Simulation summary

Hf(NMe2)4 adsorbed on hydroxylated anatase TiO2(001), with 4.7 terminal OH per nm², coverage 0.78 per nm², intact by rev-vdW-DF2//r2SCAN+rVV10 (remark: not checked against measurements; the real surface's reconstruction is left out; at best metastable, as a reacted form is lower in r2SCAN+rVV10) → adsorption energy (negative if bound) -1.41 eV
the reaction Al(C2H5)3* + RuF5* → Al(C2H5)3F* + RuF4* on Al-terminated RuAl(100) by optB88-vdW//rev-vdW-DF2 (remark: this method puts whole depositions too far uphill) → reaction energy (each species adsorbed separately) -2.07 eV
Ni2ScAl (space group Fm-3m) by r2SCAN + Boltzmann transport with electron-phonon scattering (remark: this method missed its lab check) → phonon-limited resistivity at 295 K 13.6 μΩ cm, electron mean free path at 295 K, as ρλ over the phonon-limited resistivity 6.61 nm
surface step Co(CH2CHCH2)(ads) → Co(ads) + CH2CHCH2(ads) on CoAl(110) with mixed Al/Co termination by rev-vdW-DF2 (remark: this method puts whole depositions too far uphill; the program warned about an electronic state) → reaction energy (each species adsorbed separately) -0.04 eV
SiC (space group P63mc), vacancy on the Si sublattice at a threading edge dislocation (Burgers vector a), 4H polytype, Burgers vector 1/3⟨11-20⟩, line along [0001], glide plane (1-100), lowest core structure found, one defect per 10.1 Å of line by dielectric-dependent r2SCAN hybrid on r2SCAN geometries (remark: the same calculation in r2SCAN missed its lab check in Si; may not be converged with the cell's size; a better reconstructed core would probably bind less; a neighbour fills the vacancy at the core or in the bulk) → binding energy to the dislocation (positive if they attract, Fermi level at mid-gap, charge 0 at the core and +1 in the bulk) 6.12 eV
gaseous PbH2⁺, doublet, in loosely held pieces, cation of: lead dihydride by ωB97X-D3(BJ) → zero-point energy 0.327 eV
gaseous RuCl2(OH), name: dichloro(hydroxo)ruthenium by PBE0-D3(BJ)//ωB97X-D3(BJ) (remark: not checked against measurements) → anion vertical detachment energy 3.52 eV
gas-phase reaction Hf(CH2Ph)(NMe2)3 → Hf(NMe2)3 + CH2Ph by PBE0-D3(BJ) (remark: not checked against measurements) → bond dissociation enthalpy at 298 K 288.5 kJ/mol, reaction entropy at 298 K and 1 bar 193 J/(mol K)
hydrolytic cleavage by H3O⁺(aq) of the Si–O bond in Si(NH2)3-OSiH3 (a molecular model of SiO_xN_y), 3 further explicit waters, etchant at 1 mol/L, associative path by ωB97M-V/SMD//B3LYP-D4 (remark: this method missed its lab check) → electronic energy of the third intermediate relative to the separated reactants (adduct) -201.2 kJ/mol, electronic energy of the fourth transition state relative to the separated reactants (2 H transfers) -90.8 kJ/mol, electronic energy of the fourth intermediate relative to the separated reactants (adduct) -106.9 kJ/mol, electronic energy of the fifth transition state relative to the separated reactants (Si-O breaks) -97.6 kJ/mol, electronic energy of the product complex relative to the separated reactants -162.4 kJ/mol
Magnéli phase Ti7O13 by RPBE//rev-vdW-DF2 (remark: has imaginary modes; open d shells are described poorly without a U; a lower electronic state may exist; only collinear orders in a small cell were searched) → net magnetic moment per formula unit 1.15 μB, largest atomic moment 0.30 μB
amorphous InGaZnO4, O atom (bonded to 2 In, 1 Ga and 1 Zn at 1.84 to 2.31 Å), defect-free, quenched sample 1 by HSE06 on r2SCAN geometries (remark: such values missed their lab check; a learned potential made the glass) → quadrupole coupling C_Q of ¹⁷O 4.72 MHz
gas-phase EI fragmentation pathway SiH3F + e⁻ → SiH2F + H⁺ + 2e⁻ by PBE0-D3(BJ)//ωB97X-D3(BJ) (remark: not checked against measurements) → thermochemical threshold energy at 0 K 17.42 eV
cubic BAs, Fe-for-B substitution, neutral, 1 unpaired electron by DFT (r2SCAN) (remark: rough, as its spin state depends on the k-points) → on-site force constant of Fe (softest direction) 18.4 eV/Å², on-site force constant of Fe (intermediate direction) 18.4 eV/Å², on-site force constant of Fe (stiffest direction) 23.4 eV/Å²
amorphous HfSiO4, reaction Si-O + H2 → Si-H + H-O of one molecule with one Si-O bond, at the bond with the lowest transition state found by rev-vdW-DF2 on r2SCAN+rVV10 geometries (remark: barely checked against measurements; a learned potential made the glass; probably about 0.2 eV too low, to judge by coupled cluster on molecules; the search is unsure in glasses with a metal; the attacked bond doesn't fully break) → activation barrier (from the molecule's lowest state beside the bond) 1.17 eV
Cu (space group Fm-3m) by RPBE (remark: not checked against measurements) → Cu Frenkel pair formation energy (defects far apart) 3.87 eV
the gas-phase dissociative electron attachment e⁻ + Hdmap → (CH3)2NCH2C(CH3)OH⁻ + H, parent molecule: 1-dimethylamino-2-propanol by PBE0-D3(BJ)//ωB97X-D3(BJ) (remark: not checked against measurements) → thermochemical threshold energy at 0 K 3.93 eV
neon–cobalt neutral-atom pair in isolation, lowest electronic state found, spin-unrestricted by scalar-relativistic r2SCAN → expectation value of S² (1.6 Å apart) 3.76, expectation value of S² (1.8 Å apart) 3.76, expectation value of S² (2 Å apart) 3.76, expectation value of S² (2.2 Å apart) 3.76, expectation value of S² (2.4 Å apart) 3.76, expectation value of S² (2.6 Å apart) 3.76
polar orthorhombic (Pca21) HfO2 with Y on 6.25% of the cation sites and compensating vacancies on 1.56% of the O sites, (111) film at 0% biaxial strain, one quasi-random Hf30Y2O63 cell by r2SCAN+rVV10 → mean Bader charge of Y 2.24 e, mean Bader charge of Hf 2.73 e, mean Bader charge of O -1.37 e
β-ZrF4(100) with one ZrF4 adunit, ligand transfer F* + SiCl2(CH3)2 → Cl* + SiFCl(CH3)2, which hands Cl to the added Zr atom (originally bonded to 6 F), 1.54 nm² cell by HSE06-D3(BJ)//r2SCAN+rVV10 (remark: not checked against measurements) → adsorption energy before reaction (negative if bound) -0.67 eV, reaction energy (from the separated reactants to the separated products) -0.02 eV, reaction energy (from the separated reactants to the adsorbed products, before desorption) -0.91 eV, desorption energy of the gaseous product 0.89 eV, reaction energy (from the separated reactants to the separated products, in the surface's lowest form found) -0.17 eV
nitrided SiO2/4H-SiC (polar faces), Si atom (bonded to 4 C at 1.88 to 1.94 Å; 2.1 Å from the defect's centre; 3.1 Å into the 4H-SiC from the interface at the Si face (0001) of 4H-SiC) at interstitial H (charge +1; 4.5 Å into the 4H-SiC from the interface at the Si face (0001) of 4H-SiC) in a stack by HSE06 ΔSCF (remark: atoms' shifts narrowly missed their lab check; one small model of the interface; the frozen core made Si's shifts 12% too large in test molecules) → core-level Si 2p binding-energy shift (relative to the same atom without the defect) 0.64 eV
amorphous WO3 slab with a surface OH density of 4.1 per nm², modeling the native oxide on tungsten, reaction Ru(cymene)(chd) → C16H21Ru* + H* (by C-H scission; Ru(cymene)(chd) = (1,3-cyclohexadiene)(p-cymene)ruthenium), 1.46 nm² cell by r2SCAN+rVV10 (remark: this method missed its lab check on barriers; a lower path may exist; one patch of a glass that a learned potential made) → transition-state energy (relative to the separated reactants) 0.32 eV
adsorbed Ni atom on Al/Ni-terminated NiAl(211) (CsCl type), ideal cut by DFT (PBEsol) (remark: the same calculation in r2SCAN missed its lab check on pure metals' adatoms; its lowest form is Ni on Al's site plus Al adatom) → migration barrier (along [01-1]) 1.22 eV, activation energy of diffusion, formation plus migration (along [01-1], stoichiometric crystal at 300 °C) 1.72 eV, migration barrier counted from the lowest metastable state on its path (along [01-1]) 0.84 eV, saddle-point energy relative to the unreconstructed defect (along [01-1]) 0.85 eV, migration barrier (across [01-1]) 0.89 eV, activation energy of diffusion, formation plus migration (across [01-1], stoichiometric crystal at 300 °C) 1.39 eV
Ge, substitutional Sn paired with substitutional Si, at the measured lattice, charge 0, atom: Si with 3 Ge at 2.39 Å and 1 Sn at 2.55 Å, part of the defect by r2SCAN ΔSCF (remark: such values missed their lab check; one k-point can split like atoms by about 0.3 eV; the frozen core may make Si's shifts 10 to 20% too large) → core-level Si 2p binding-energy shift (relative to Si on Ge's site at charge 0) -0.15 eV, initial-state part of the Si 2p shift (relative to Si on Ge's site at charge 0) -0.14 eV, final-state (screening) part of the Si 2p shift (relative to Si on Ge's site at charge 0) -0.01 eV
amorphous In-Ga-Zn oxide (In:Ga:Zn = 5:1:3), In atom (bonded to 5 O at 2.05 to 2.29 Å), defect-free, quenched sample 2 by HSE06 on r2SCAN geometries (remark: such values missed their lab check, which had only other elements; a learned potential made the glass) → quadrupole coupling C_Q of ¹¹⁵In -292 MHz